Computed values

- CoPt2Cu in Pmmm, (110)-oriented surface, 4.3 Å thick film: revPBE DOS near EF (about ±0.2 eV) 1.062 states/eV per atom, maximum atom-resolved spin moment 2.094 Bohr magnetons
- Ag2AlF5 in P4/mmm: GGA-PBE calculated E_gap 1.76 eV
- EuAg2Au3 in P6/mmm: GGA-PBEsol net magnetic moment μ 1.17 μB per atom
- 2H-GaS, two-dimensional structure, 1-layer slab: GGA-PBE CBM depth below vacuum 3.74 eV
- omega-phase Zr: vdW-DF-cx DOS near EF (about ±0.2 eV) 0.963 states/eV per atom
- Fe3Ni4 in R3m: SevenNet-l3i5 (machine-learned potential) Hill shear modulus 75.69 GPa, polycrystalline Young's modulus (Hill) 186.6 GPa, c11 249.8 GPa, c12 49.18 GPa, c13 39.14 GPa, c33 293.3 GPa
- Sr8H8Br7Cl in C2/m, pair in the close arrangement: r2SCAN meta-GGA binding energy Eb of the defect pair (negative for attraction) -0.003 eV
- B4 MgSe, (10-10)-oriented surface, 11.0 Å thick film: RPBE+D3 (remark: doubtful: it includes the strain energy of another functional's geometry) surface formation energy 0.59 J/m²
- YScInN3 in Imm2, (010) surface, 7.1 Å film: GGA-PBE mean NN distance 2.292 Å, film thickness (nucleus to nucleus) 4.716 Å, shortest interatomic distance 2.228 Å
- HfTe2 in P-3m1, two-dimensional structure, N = 2 layers: PBE+D3(BJ) DOS near EF (about ±0.2 eV) 0.272 states/eV per atom
- SnSSe in P3m1, two-dimensional structure, N = 4 layers: PBE+D3(BJ) CBM depth below vacuum 5.60 eV
- GaAlAsSb in R3m: GGA-PBEsol (remark: doubtful) Hill shear modulus 30.16 GPa, polycrystalline Young's modulus (Hill) 77.17 GPa, c11 98.61 GPa, c12 40.77 GPa, c13 31.71 GPa, c33 119.6 GPa
- LaFeSi in P4/nmm: SevenNet-l3i5 (machine-learned potential) atomic volume 20.0 Å^3/atom
- YB6 in Pm-3m, neutral yttrium vacancy, 28-atom cell, Y-rich growth conditions: r2SCAN meta-GGA formation energy 3.00 eV
- TaTiCN in P4/mmm: GGA-PBEsol DOS near EF (about ±0.4 eV) 0.359 states/eV per atom
- W5Au3 in Im-3m: WC (remark: doubtful: it includes the strain energy of another functional's geometry) ΔE_mix vs. Im-3m W and Im-3m Au 599.4 meV atom⁻¹
- Sc2Te3 in R-3m, two-dimensional structure, 1-layer slab: PBE+D3(BJ) VBM depth below vacuum 5.17 eV
- Ga3PBi2 in Imm2, (100)-oriented surface, 4.2 Å thick film: DFT-LDA VBM depth below vacuum 4.91 eV
- ZrTiO4 in P2/c, (001) surface, 10.3 Å film: GGA-PBE mean NN distance 1.939 Å, film thickness (nucleus to nucleus) 8.778 Å, shortest interatomic distance 1.793 Å
- KFeCl3 in Pnma, (001)-oriented surface, 21.3 Å thick film: DFT-LDA workfunction 4.24 eV
- MgFe2O3, slab cut parallel to the (001) plane, roughly 13 Å in thickness, outermost Fe sites occupied by Mn: PBE+D2 (remark: doubtful) workfunction 2.85 eV
- Y2ScInN4 in R3m: HSE06 hybrid DFT calculated maximum gap around the Fermi energy 1.834 eV, calculated energy separation between the highest filled and lowest empty states 1.834 eV
- Sn4S3Se5 in Cm, Bi substituting for Sn (site 3 of 4), 25% Bi: PBE+D3(BJ) calculated energy separation between the highest filled and lowest empty states 0.000 eV
- GeSi4C in Cm: DFT-LDA (remark: doubtful: it includes the strain energy of another functional's geometry) formation enthalpy 0.20 eV/atom